First-principles data

trigonal NaLiTa2S4 [#164], neutral Li monovacancy, 72-atom cell, from the pure elements / MACE-MPA-0 (machine-learned potential) / formation energy 1.48 eV
cubic Sr6Mg2N [#225], neutral antisite Sr on the Mg sublattice, 36-atom cell, from the pure elements / OFR2 (remark: doubtful: it includes the strain energy of another functional's geometry) / formation energy 0.65 eV
triclinic In3Ga4As7 [#1], neutral antisite Ga on the In sublattice (site 1 of 3), 28-atom cell, from the pure elements / optB86b-vdW (remark: doubtful: it includes the strain energy of another functional's geometry) / formation energy -0.35 eV
monoclinic HfNb2TiO8 [#5], neutral Nb monovacancy, 36-atom cell, from the pure elements / hybrid DFT (HSE06) (remark: doubtful: it includes the strain energy of another functional's geometry) / formation energy 1.88 eV
triclinic Ga3AlN2Sb2 [#1], neutral antisite Sb on the Ga sublattice (site 6 of 6), 32-atom cell, from the pure elements / DFT-LDA (remark: doubtful: it includes the strain energy of another functional's geometry) / formation energy 1.75 eV
monoclinic ScIn2Al2N5 [#8], neutral antisite Sc on the Al sublattice (site 2 of 2), 30-atom cell, from the pure elements / DFT (PBEsol) / formation energy -1.70 eV
cubic Cs2NaAlF6 [#225], neutral F monovacancy, 40-atom cell, from the pure elements / DFT (r2SCAN) / formation energy 6.99 eV
Ti4Co7Ge6 [Im-3m], neutral Ge vacancy, 34-atom cell, from the pure elements / PET-OMat-S (machine-learned potential) / formation energy 2.56 eV
tetragonal BaRhAl6 [#123], neutral Rh monovacancy, 32-atom cell, from the pure elements / DFT (r2SCAN) / formation energy 3.42 eV
trigonal Hf2Ta3VC6 [#156], neutral Ta monovacancy (site 2 of 3), 48-atom cell, from the pure elements / TM (remark: doubtful: it includes the strain energy of another functional's geometry) / formation energy 5.89 eV
monoclinic Sc3AlO6 [#12], neutral O monovacancy (3-fold site), 40-atom cell, from the pure elements / DFT (r2SCAN) / formation energy 6.71 eV
tetragonal TiRhCo2 [#123], neutral Ti monovacancy, 32-atom cell, from the pure elements / DFT (r2SCAN) (remark: doubtful: the cells may be in different spin or electronic states, so their differences needn't come from the stated change) / formation energy 0.32 eV
orthorhombic InGa3P3As [#38], neutral antisite P on the In sublattice, 32-atom cell, from the pure elements / MACE-MPA-0 (machine-learned potential) / formation energy 1.78 eV
hexagonal Y5NiPb3 [#193], neutral antisite Pb on the Y sublattice (8-fold site), 36-atom cell, from the pure elements / hybrid DFT (HSE06) (remark: doubtful: it includes the strain energy of another functional's geometry) / formation energy 1.37 eV
YGaSe2 [R-3m], neutral Se-on-Ga antisite, 28-atom cell, from the pure elements / SevenNet-l3i5 (machine-learned potential) / formation energy 1.69 eV
tetragonal Na2BeGeSe4 [#82], neutral Na monovacancy (site 2 of 2), 32-atom cell, from the pure elements / PET-OMat-S (machine-learned potential) / formation energy 2.25 eV
hexagonal Ta3GaC2 [#194], neutral Ta monovacancy (3-fold site), 48-atom cell, from the pure elements / hybrid DFT (HSE06) (remark: doubtful: it includes the strain energy of another functional's geometry) / formation energy 3.40 eV
rhombohedral RbZn4P3 [#166], neutral P monovacancy (4-fold site), 32-atom cell, from the pure elements / DFT-LDA (remark: doubtful: it includes the strain energy of another functional's geometry) / formation energy 1.94 eV
tetragonal Zr4IrGa [#97], neutral antisite Zr on the Ir sublattice, 24-atom cell, from the pure elements / PET-OMAD-S (machine-learned potential) / formation energy 2.22 eV
MnCo2Ga3 [P4/mmm], neutral Mn vacancy, 24-atom cell, from the pure elements / DFT (PBEsol) / formation energy 0.54 eV
monoclinic Zr4GeP2 [#11], neutral Zr monovacancy (next to 4 P), 28-atom cell, from the pure elements / PET-OMAD-S (machine-learned potential) / formation energy 3.69 eV
cubic LiScRhSb [#216], neutral Sb monovacancy, 64-atom cell, from the pure elements / DFT (PBEsol) (remark: doubtful) / formation energy 4.56 eV
monoclinic LaY5As6 [#12], neutral antisite La on the Y sublattice (site 3 of 3), 36-atom cell, from the pure elements / DFT (PBEsol) / formation energy 0.28 eV
triclinic AgCuS6 [#2], neutral antisite Ag on the Cu sublattice, 32-atom cell, from the pure elements / HSE06+D3(BJ) (remark: doubtful: it includes the strain energy of another functional's geometry) / formation energy 0.37 eV
monoclinic ordered Si0.5Ge0.5 [#5], neutral Ge monovacancy (site 2 of 3), 30-atom cell, Ge-rich / DFT (PBEsol) / formation energy 2.97 eV
orthorhombic Hf2ZrCo4Si4 [#71], neutral H interstitial, 33-atom cell, from the pure elements / vdW-DF-cx (remark: doubtful: it includes the strain energy of another functional's geometry) / formation energy -0.05 eV
cubic Ga4AsBi3 [#215], neutral antisite Bi on the As sublattice, 32-atom cell, from the pure elements / hybrid DFT (HSE06) (remark: doubtful: it includes the strain energy of another functional's geometry) / formation energy 0.49 eV
orthorhombic ordered Sn0.1Ge0.3Si0.6 [#44], neutral Ge monovacancy (site 3 of 3), 30-atom cell, from the pure elements / DFT (r2SCAN) (remark: doubtful: a label or description may not fit the structure that was computed) / formation energy 1.37 eV
tetragonal HfSnO4 [#119], neutral Hf monovacancy, 30-atom cell, from the pure elements / DFT (PBEsol) / formation energy 18.29 eV
tetragonal Ca2RhPt3Si4 [#115], neutral Si monovacancy (site 1 of 3), 40-atom cell, from the pure elements / DFT (r2SCAN) / formation energy 1.16 eV
monoclinic BaGe3Se4 [#6], neutral Se monovacancy (site 4 of 4), 32-atom cell, from the pure elements / AM05 (remark: doubtful: it includes the strain energy of another functional's geometry) / formation energy 2.25 eV
rhombohedral ordered Sc0.8In0.2N [#166], neutral Sc monovacancy (site 2 of 2), 30-atom cell, from the pure elements / DFT (r2SCAN) / formation energy 9.90 eV